Simulation summary

With N12-SX, we obtain for CsBaGaCl6 (P312) a theoretical smallest direct gap of 5.039 eV.
Calculations on PdKRbBr4 (No. 47) (at p = 6 GPa) with GLLB-SC yield a theoretical smallest direct gap of 2.004 eV.
With vdW-DF-cx, we obtain for iodine bromide (IBr) (No. 14) (lattice parameters set to ICl values) a theoretical smallest direct gap of 1.241 eV.
With DSH, we obtain for Cs2TiF4Cl2 (C2/m) (+0.8% biaxial strain in the (001) plane) a theoretical smallest direct gap of 8.179 eV.
Calculations on SnSc2ZnN4 (No. 82) (lattice parameters set to ZnAl2SnN4 values) with hybrid DFT (HSE06) yield a theoretical smallest direct gap of 4.306 eV.
With DD-RSH-CAM+SOC, we obtain for PbZrCaO5 (No. 2) (ε = +2.4% along [100], all other strain components zero) a theoretical smallest direct gap of 4.040 eV.
With r2SCANh, we obtain for ZnKP (No. 194) a theoretical smallest direct gap of 1.856 eV.
With r2SCAN0, we obtain for MgHgSe2 (No. 26) ((001)-plane biaxial strain: +3.6%, cell clamped out of plane) a theoretical smallest direct gap of 2.251 eV.